Calculated properties

MoSTe, 2D sheet, +1% uniaxial strain along a shortest lattice vector by PBEsol+D3(BJ) (remark: doubtful) => E_vac − E_CBM 4.8 eV
tungsten(IV) telluride (WTe2), 2D sheet, +1.6% uniaxial strain in its plane, at right angles to a shortest lattice vector by PW91 => E_vac − E_CBM 3.8 eV
InSe, sheet, +0.8% uniaxial strain in its plane, at right angles to a shortest lattice vector by r2SCAN => E_vac − E_CBM 4.5 eV
GeSe, sheet, on the lattice of GeS by PBE (remark: doubtful: it relaxed to a cell whose proportions differ from the given one's by over 8%) => E_vac − E_CBM 3.7 eV
cadmium(II) selenide (CdSe), 2D sheet by WC (remark: doubtful) => E_vac − E_CBM 4.9 eV
H2FeO2, sheet, +0.5% biaxial strain in its plane by r²SCAN+rVV10 => E_vac − E_CBM 1.1 eV
Mo2S3Se, sheet, -0.75% uniaxial strain along a shortest lattice vector by SCAN (remark: doubtful) => E_vac − E_CBM 4.1 eV
VSeTe, 2D sheet, +3% uniaxial strain along a shortest lattice vector by PBEsol => E_vac − E_CBM 5.2 eV
tungsten(IV) oxide (WO2), 2D sheet by HSE06@PBE => E_vac − E_CBM 4.5 eV
Sc2Se2Te, 2D sheet by LDA (remark: doubtful) => E_vac − E_CBM 5.3 eV
lead monotelluride (PbTe), 2D sheet by PBEsol => E_vac − E_CBM 3.4 eV
Si3C5, 2D sheet, +0.8% biaxial strain in its plane by r2SCAN (remark: doubtful) => E_vac − E_CBM 4.0 eV
HfSnS4, 2D sheet, on the lattice of TiSnS4 by AM05 => E_vac − E_CBM 6.1 eV
germanium(II) sulfide (GeS), 2D sheet by revPBE => E_vac − E_CBM 3.1 eV
GeBi2Se2Te2, sheet by LDA (remark: doubtful) => E_vac − E_CBM 5.5 eV
InGa5Te5Se, sheet, +2.25% biaxial strain in its plane by r2SCAN (remark: doubtful) => E_vac − E_CBM 4.1 eV